Simulation summary

Formula & Space group & Method & Calculated min. direct gap [eV] \\
\hline
cubic Li$_3$Rh$_3$Bi$_4$ & Fm-3m, cubic & DFT-HSE06 & 0.31 \\